WMo3 (space group Fm-3m); r²SCAN; formation energy: -0.01 eV/atom